* Tl2YNpO6 (Fm-3m): DFT (r2SCAN) electron density of states mass 25 m_e, effective density of conduction states at 300 K 3.2e+21 per cm³, distance to the next conduction band 0.79 eV, hole mass 0.60 m_e, hole density of states mass 1.6 m_e, effective density of valence states at 300 K 5.1e+19 per cm³
* Cs3CoI5 (Pnma): r2SCAN+U+rVV10 electron density of states mass 13 m_e, effective density of conduction states at 300 K 1.1e+21 per cm³, distance to the next conduction band of its spin 0.00 eV, hole mass 4.6 m_e, hole density of states mass 3.9 m_e, effective density of valence states at 300 K 2e+20 per cm³
* CeTiV2O6 (P1): r2SCAN+U electron density of states mass 13 m_e, effective density of conduction states at 300 K 1.1e+21 per cm³, distance to the next conduction band of its spin 0.40 eV, hole density of states mass 36 m_e, effective density of valence states at 300 K 5.4e+21 per cm³, distance to the next valence band of its spin 0.35 eV
* Sr2BiInO6 (Pn-3): DFT (r2SCAN) electron density of states mass 0.37 m_e, effective density of conduction states at 300 K 5.5e+18 per cm³, distance to the next conduction band 2.28 eV, hole mass 1.8 m_e, hole density of states mass 3.3 m_e, effective density of valence states at 300 K 1.5e+20 per cm³
* CaNiP2O7 (P-1): r2SCAN+U electron density of states mass 29 m_e, effective density of conduction states at 300 K 4e+21 per cm³, distance to the next conduction band of its spin 0.02 eV, hole mass 16 m_e, hole density of states mass 12 m_e, effective density of valence states at 300 K 1.1e+21 per cm³
* LiYAsH (P4/nmm): DFT (r2SCAN) electron density of states mass 0.63 m_e, effective density of conduction states at 300 K 1.3e+19 per cm³, distance to the next conduction band 1.31 eV, hole mass 1.1 m_e, hole density of states mass 2.9 m_e, effective density of valence states at 300 K 1.2e+20 per cm³
* Rb2HfSeS2 (Cmcm): r2SCAN+rVV10 electron density of states mass 1.4 m_e, effective density of conduction states at 300 K 4e+19 per cm³, distance to the next conduction band 1.00 eV, hole mass 0.93 m_e, hole density of states mass 1.5 m_e, effective density of valence states at 300 K 4.7e+19 per cm³
* LaWO4Br (C2/m): DFT (r2SCAN) electron density of states mass 1.7 m_e, effective density of conduction states at 300 K 5.6e+19 per cm³, distance to the next conduction band 0.13 eV, hole mass 1.3 m_e, hole density of states mass 8.9 m_e, effective density of valence states at 300 K 6.7e+20 per cm³
* K2Fe2O(C2O4)2Cl2·4H2O (Fdd2): r2SCAN+U+rVV10 electron density of states mass 31 m_e, effective density of conduction states at 300 K 4.2e+21 per cm³, distance to the next conduction band of its spin 0.00 eV, hole mass 7.9 m_e, hole density of states mass 6.3 m_e, effective density of valence states at 300 K 4e+20 per cm³
* K2LiAgCl4 (Imma): r2SCAN+rVV10 electron density of states mass 0.43 m_e, effective density of conduction states at 300 K 7.1e+18 per cm³, distance to the next conduction band 1.49 eV, hole mass 3.9 m_e, hole density of states mass 5.5 m_e, effective density of valence states at 300 K 3.2e+20 per cm³
* Tl3PuS3 (P2_1/m): r2SCAN+rVV10 electron density of states mass 0.40 m_e, effective density of conduction states at 300 K 6.4e+18 per cm³, distance to the next conduction band of its spin 0.00 eV, distance to the conduction bottom of the other spin 0.05 eV, hole mass 1.1 m_e, hole density of states mass 1.7 m_e
* rhombohedral bismuth triselenide (R-3m): r2SCAN+rVV10 electron density of states mass 0.20 m_e, effective density of conduction states at 300 K 2.3e+18 per cm³, distance to the next conduction band 1.01 eV, hole mass 0.37 m_e, hole density of states mass 0.35 m_e, effective density of valence states at 300 K 5.3e+18 per cm³ [observed: hole mass = 0.12 m_e]
* C10H11ClO4S (P2_1): r2SCAN+rVV10 electron density of states mass 6.9 m_e, effective density of conduction states at 300 K 4.5e+20 per cm³, distance to the next conduction band 0.00 eV, hole mass 5.2 m_e, hole density of states mass 8.6 m_e, effective density of valence states at 300 K 6.3e+20 per cm³
* CsCuZrBr6 (C2): r2SCAN+rVV10 electron density of states mass 5.8 m_e, effective density of conduction states at 300 K 3.5e+20 per cm³, distance to the next conduction band 0.04 eV, hole mass 8.2 m_e, hole density of states mass 9.9 m_e, effective density of valence states at 300 K 7.8e+20 per cm³
* Na3BiCl6 (C2): r2SCAN+rVV10 electron density of states mass 2.2 m_e, effective density of conduction states at 300 K 8.1e+19 per cm³, distance to the next conduction band 0.34 eV, hole mass 4.7 m_e, hole density of states mass 7.4 m_e, effective density of valence states at 300 K 5.1e+20 per cm³
* AgCu3F7 (P-1): DFT (r2SCAN) electron density of states mass 6.5 m_e, effective density of conduction states at 300 K 4.1e+20 per cm³, distance to the next conduction band of its spin 0.02 eV, hole mass 13 m_e, hole density of states mass 14 m_e, effective density of valence states at 300 K 1.3e+21 per cm³
* Cs2CdBrCl3 (Immm): r2SCAN+rVV10 electron density of states mass 0.54 m_e, effective density of conduction states at 300 K 9.9e+18 per cm³, distance to the next conduction band 2.01 eV, hole mass 0.84 m_e, hole density of states mass 1.9 m_e, effective density of valence states at 300 K 6.6e+19 per cm³
* KAsSe2 (Cc): r2SCAN+rVV10 electron density of states mass 1.2 m_e, effective density of conduction states at 300 K 3.5e+19 per cm³, distance to the next conduction band 0.00 eV, hole mass 3.5 m_e, hole density of states mass 5.8 m_e, effective density of valence states at 300 K 3.5e+20 per cm³
* strontium dioxide (SrO2) (C2/c): DFT (r2SCAN) electron density of states mass 1.6 m_e, effective density of conduction states at 300 K 5e+19 per cm³, distance to the next conduction band 0.28 eV, hole mass 3.3 m_e, hole density of states mass 10 m_e, effective density of valence states at 300 K 8.2e+20 per cm³
* Li3Sm2DyTe6 (C2/m): r2SCAN+rVV10 electron density of states mass 1.0 m_e, effective density of conduction states at 300 K 2.7e+19 per cm³, distance to the next conduction band 0.39 eV, hole mass 0.54 m_e, hole density of states mass 1.2 m_e, effective density of valence states at 300 K 3.3e+19 per cm³
* CsCuC2 (P4_2/mmc): DFT (r2SCAN) electron density of states mass 0.46 m_e, effective density of conduction states at 300 K 7.9e+18 per cm³, distance to the next conduction band 0.25 eV, hole mass 1.3 m_e, hole density of states mass 2.1 m_e, effective density of valence states at 300 K 7.8e+19 per cm³
* Cs2Na2NpTe4 (C2/m): r2SCAN+rVV10 electron density of states mass 8.0 m_e, effective density of conduction states at 300 K 5.6e+20 per cm³, distance to the next conduction band of its spin 0.00 eV, hole mass 3.4 m_e, hole density of states mass 5.5 m_e, effective density of valence states at 300 K 3.3e+20 per cm³
* ZrSnO4 (C2/c): DFT (r2SCAN) electron density of states mass 0.77 m_e, effective density of conduction states at 300 K 1.7e+19 per cm³, distance to the next conduction band 0.20 eV, hole mass 3.0 m_e, hole density of states mass 4.0 m_e, effective density of valence states at 300 K 2e+20 per cm³
* Ge3(PO4)F3 (R3): DFT (r2SCAN) electron density of states mass 2.8 m_e, effective density of conduction states at 300 K 1.2e+20 per cm³, distance to the next conduction band 0.54 eV, hole mass 2.8 m_e, hole density of states mass 4.9 m_e, effective density of valence states at 300 K 2.7e+20 per cm³
* Rb2CeCuF8 (P-1): DFT (r2SCAN) electron density of states mass 16 m_e, effective density of conduction states at 300 K 1.7e+21 per cm³, distance to the next conduction band of its spin 0.04 eV, distance to the conduction bottom of the other spin 0.02 eV, hole mass 21 m_e, hole density of states mass 10 m_e
* LiBaGdO3 (Cmcm): DFT (r2SCAN) electron density of states mass 0.67 m_e, effective density of conduction states at 300 K 1.4e+19 per cm³, distance to the next conduction band of its spin 0.69 eV, hole mass 3.2 m_e, hole density of states mass 5.5 m_e, effective density of valence states at 300 K 3.2e+20 per cm³
* AuTiS2 (P6_3/mmc): DFT (r2SCAN) electron density of states mass 5.1 m_e, effective density of conduction states at 300 K 2.9e+20 per cm³, distance to the next conduction band of its spin 0.66 eV, hole mass 0.71 m_e, hole density of states mass 1.7 m_e, effective density of valence states at 300 K 5.4e+19 per cm³
* MgInGaO4 (Imma): DFT (r2SCAN) electron density of states mass 0.27 m_e, effective density of conduction states at 300 K 3.5e+18 per cm³, distance to the next conduction band 2.51 eV, hole mass 1.9 m_e, hole density of states mass 1.9 m_e, effective density of valence states at 300 K 6.6e+19 per cm³
* C20H14BrClN2O2 (P-1): r2SCAN+rVV10 electron density of states mass 13 m_e, effective density of conduction states at 300 K 1.2e+21 per cm³, distance to the next conduction band 0.00 eV, hole mass 32 m_e, hole density of states mass 11 m_e, effective density of valence states at 300 K 9.2e+20 per cm³
* wurtzite-derived beryllium silicon nitride: DFT (r2SCAN) electron density of states mass 0.78 m_e, effective density of conduction states at 300 K 1.7e+19 per cm³, distance to the next conduction band 0.22 eV, hole mass 1.6 m_e, hole density of states mass 2.5 m_e, effective density of valence states at 300 K 9.7e+19 per cm³
* BaSr5Te6 (C2/m): r2SCAN+rVV10 electron density of states mass 0.92 m_e, effective density of conduction states at 300 K 2.2e+19 per cm³, distance to the next conduction band 0.42 eV, hole mass 0.67 m_e, hole density of states mass 1.3 m_e, effective density of valence states at 300 K 3.6e+19 per cm³
* NaLi2PdCl6 (P1): DFT (r2SCAN) electron density of states mass 7.4 m_e, effective density of conduction states at 300 K 5e+20 per cm³, distance to the conduction bottom of the other spin 0.14 eV, hole mass 8.9 m_e, hole density of states mass 5.9 m_e, effective density of valence states at 300 K 3.6e+20 per cm³